DFT results

r2SCAN with the RPA's correction predicts that orthorhombic YNi$_{4}$Al [Cmmm] has a mean energy of a set of vacancies with the RPA's correction of 1.59 eV.
r2SCAN with the RPA's correction gives cubic VCo [Pm-3m] a mean energy of a set of vacancies with the RPA's correction of 2.24 eV.
r2SCAN with the RPA's correction predicts that tetragonal TiRh$_{4}$In$_{3}$ [I4/mmm] has a mean energy of a set of vacancies with the RPA's correction of 1.57 eV.
r2SCAN with the RPA's correction predicts that hexagonal CaCu$_{2}$Al$_{3}$ [P6/mmm] has a mean energy of a set of vacancies with the RPA's correction of 1.20 eV.
r2SCAN with the RPA's correction predicts that L10 MnPd has a mean energy of a set of vacancies with the RPA's correction of 1.47 eV.
r2SCAN with the RPA's correction gives tetragonal LaRh$_{4}$Ge$_{6}$ [I-42m] a mean energy of a set of vacancies with the RPA's correction of 1.08 eV.
r2SCAN with the RPA's correction predicts that CaPt5 [P6/mmm] has a mean energy of a set of vacancies with the RPA's correction of 1.41 eV.
r2SCAN with the RPA's correction predicts that PtGe [P63/mmc] has a mean energy of a set of vacancies with the RPA's correction of 0.83 eV.
r2SCAN with the RPA's correction gives β-WB [Cmcm] a mean energy of a set of vacancies with the RPA's correction of 0.47 eV.
r2SCAN with the RPA's correction gives tetragonal YPt$_{5}$Si [P4/mmm] a mean energy of a set of vacancies with the RPA's correction of 1.73 eV.
r2SCAN with the RPA's correction predicts that α-vanadium hemicarbide has a mean energy of a set of vacancies with the RPA's correction of 3.32 eV.
r2SCAN with the RPA's correction predicts that cubic Fe$_{3}$Ni [Fm-3m] has a mean energy of a set of vacancies with the RPA's correction of 1.25 eV.
r2SCAN with the RPA's correction predicts that orthorhombic NbPd$_{2}$ [Immm] has a mean energy of a set of vacancies with the RPA's correction of 2.41 eV.
r2SCAN with the RPA's correction gives orthorhombic NbSi [Cmcm] a mean energy of a set of vacancies with the RPA's correction of 1.06 eV.
r2SCAN with the RPA's correction predicts that hexagonal SrPd$_{3}$Ga$_{2}$ [P6/mmm] has a mean energy of a set of vacancies with the RPA's correction of 1.40 eV.
r2SCAN with the RPA's correction gives MnP-type nickel monosilicide a mean energy of a set of vacancies with the RPA's correction of 1.35 eV.